First-principles data

We ran revPBE on the (100) surface of Fe4Ni in C2/m (11.5 Å film) and found that its calculated band gap is 0.00 eV.
When a neutral Cu vacancy in NiAs-type SnCu in P63/mmc (32-atom cell) is calculated with DFT (PBEsol), the density of states within about 0.4 eV of the Fermi level is 0.315 states/eV per atom.
When the (010) facet of monoclinic ZrO₂ in No. 14 (7.8 Å thick layer) is calculated with vdW-DF-cx, the electron affinity is 1.26 eV. Measurements on ZrO2 (phase not stated) find an electron affinity of 2.07 eV.
We ran DFT (PBE) on the (110) facet of AlBAs₂ in No. 12 (7.0 Å thick layer) and found that its mean distance to the nearest neighbour is 2.070 Å, its distance between the film's outermost nuclei is 6.309 Å and its shortest distance between two atoms is 1.946 Å.
When a neutral vacant Se site (Va_Se) in Zn₂SeTe in No. 115 (32-atom simulation cell) is calculated with DFT (PBEsol), the calculated widest gap near the Fermi level is 1.469 eV and the calculated gap between filled and empty levels is 1.469 eV. In experiments on undoped ZnSe0.5Te0.5 (alloy, F-43m), the band gap is 2.3 eV.
When Hf substituting for W (Hf_W) in WNbCN in No. 156 (1 in every 9 substituted) is calculated with r2SCAN meta-GGA (remark: doubtful: it includes the strain energy of another functional's geometry), the substitution energy is -2.41 eV.
When the (001) facet of PdHfSi in No. 62 (3.8 Å thick layer) is calculated with HSE03, the work function is 3.60 eV.
When the (110) surface of TaWMo2 in Fm-3m (4.5 Å film) is calculated with PET-OMat-S (machine-learned potential), the surface energy is 2.73 J/m².
When the (100) surface of TiAg in P4/nmm (4.3 Å film) is calculated with DFT-LDA, the density of states within about 0.2 eV of the Fermi level is 1.347 states/eV per atom.
When the (100) facet of CaN₂ in No. 139 (10.6 Å thick layer) is calculated with r²SCAN+D4, the work function is 2.51 eV.
When V₂Ti₄ZrHfSi₈ in No. 65 is calculated with DFT (PBEsol), the density of states within about 0.4 eV of the Fermi level is 0.611 states/eV per atom.
When the (010) facet of Ge₇C in No. 8 (9.5 Å thick layer) is calculated with DFT (PBEsol), the density of states within about 0.2 eV of the Fermi level is 0.249 states/eV per atom.
We ran r2SCAN meta-GGA on P substituting for S (P_S) in CdHgSTe in No. 115 (1 in every 8 substituted) and found that its lattice constant a is 4.380 Å, its lattice constant c is 12.58 Å, its mean distance from the doped site to its 4 nearest neighbours is 2.493 Å and its change in volume per atom is -0.396 %.
We ran DFT (PBE) on Sr2MnO4 in I4/mmm and found that its largest spin moment on one atom is 2.326 μB. As measured, Sr2MnO4 (I4/mmm) has an ordered moment of 2.42 μB (K2NiF4 type, for Mn, along c, neutron diffraction).
We ran r2SCAN meta-GGA on Sr substituting for K (Sr_K) (14-fold site) in trigonal Cr₂NaK₃O₈ (1 in every 6 substituted) (remark: doubtful) and found that its substitution energy is -1.83 eV.
When a 2D slab of WNbS₄ in No. 8 (2-layer slab) is calculated with optB88-vdW, the density of states within about 0.2 eV of the Fermi level is 0.464 states/eV per atom.